{"formula": "rutile GeO2", "sg": "P42/mnm", "case": "Br migration by the interstitial mechanism, path: the lowest for long-range travel, charge -1", "xc": "DFT-r2SCAN", "remark": "a rival form or path lies close; not checked against measurements", "lowest principal value of the saddle's elastic dipole less the ground state's orientation average (positive if it expands the crystal) [eV]": -13.5, "middle principal value of the saddle's elastic dipole less the ground state's orientation average (positive if it expands the crystal) [eV]": 2.9, "highest principal value of the saddle's elastic dipole less the ground state's orientation average (positive if it expands the crystal) [eV]": 6.3}
{"formula": "cubic Sc2O3", "sg": "Ia-3", "case": "Ge migration by the vacancy mechanism, path: the lowest for long-range travel, on Sc's site, paired with a vacancy of Sc, charge -2", "xc": "DFT-PBEsol", "remark": "a rival form or path lies close; not checked against measurements", "lowest principal value of the saddle's elastic dipole less the ground state's orientation average (positive if it expands the crystal) [eV]": -10.7, "middle principal value of the saddle's elastic dipole less the ground state's orientation average (positive if it expands the crystal) [eV]": -2.9, "highest principal value of the saddle's elastic dipole less the ground state's orientation average (positive if it expands the crystal) [eV]": 7.0}
{"formula": "boron nitride", "sg": "F-43m", "case": "V(B)-mediated La(B) diffusion, path: the lowest for long-range travel, charge -3", "xc": "DFT-r2SCAN", "remark": "not checked against measurements", "lowest principal value of the saddle's elastic dipole less the ground state's orientation average (positive if it expands the crystal) [eV]": -18.9, "middle principal value of the saddle's elastic dipole less the ground state's orientation average (positive if it expands the crystal) [eV]": 1.4, "highest principal value of the saddle's elastic dipole less the ground state's orientation average (positive if it expands the crystal) [eV]": 19.4}
{"formula": "θ-aluminum(III) oxide", "sg": "C2/m", "case": "V(Al)-mediated Fe(Al) diffusion, path: the lowest for long-range travel along one line, charge -3", "xc": "DFT-HSE06", "remark": "a rival form or path lies close; the supercell may bias an open shell's anisotropy; not checked against measurements", "lowest principal value of the saddle's elastic dipole less the ground state's orientation average (positive if it expands the crystal) [eV]": -12.1, "middle principal value of the saddle's elastic dipole less the ground state's orientation average (positive if it expands the crystal) [eV]": 0.2, "highest principal value of the saddle's elastic dipole less the ground state's orientation average (positive if it expands the crystal) [eV]": 2.7}
{"formula": "sphalerite (zinc monosulfide)", "case": "migration of the Ni interstitial, path: the lowest for long-range travel, charge 0", "xc": "DFT-PBEsol", "remark": "not checked against measurements", "lowest principal value of the saddle's elastic dipole less the ground state's orientation average (positive if it expands the crystal) [eV]": -1.9, "middle principal value of the saddle's elastic dipole less the ground state's orientation average (positive if it expands the crystal) [eV]": -1.4, "highest principal value of the saddle's elastic dipole less the ground state's orientation average (positive if it expands the crystal) [eV]": 4.0}
{"formula": "3C-SiC", "sg": "F-43m", "case": "As migration by the vacancy mechanism, path: the lowest for long-range travel, on Si's site, paired with a vacancy of Si, charge 0", "xc": "DFT-r2SCAN", "remark": "a rival form or path lies close; not checked against measurements", "lowest principal value of the saddle's elastic dipole less the ground state's orientation average (positive if it expands the crystal) [eV]": 0.9, "middle principal value of the saddle's elastic dipole less the ground state's orientation average (positive if it expands the crystal) [eV]": 16.4, "highest principal value of the saddle's elastic dipole less the ground state's orientation average (positive if it expands the crystal) [eV]": 23.9}
{"formula": "C-type yttrium sesquioxide", "case": "migration of the Ca interstitial, path: the lowest for long-range travel, charge +2", "xc": "DFT-PBEsol", "remark": "not checked against measurements", "lowest principal value of the saddle's elastic dipole less the ground state's orientation average (positive if it expands the crystal) [eV]": -4.5, "middle principal value of the saddle's elastic dipole less the ground state's orientation average (positive if it expands the crystal) [eV]": 5.1, "highest principal value of the saddle's elastic dipole less the ground state's orientation average (positive if it expands the crystal) [eV]": 14.8}